Calculated properties

4H-silicon carbide, vanadium incorporated on the Si sublattice paired with the C self-interstitial, 4H polytype, charge +2, spin 1/2, on the quasi-cubic site of Si, about Cs symmetry, nucleus: Si with 4 C at 1.87 to 1.90 Å, 4.09 Å from the atom with the most spin, mean of 2 alike | PBEsol on HSE06 geometries (remark: the isotropic part lacks core polarization) | isotropic ²⁹Si hyperfine coupling a -12.2 MHz | axial ²⁹Si hyperfine coupling b (A∥ = a + 2b) -2.36 MHz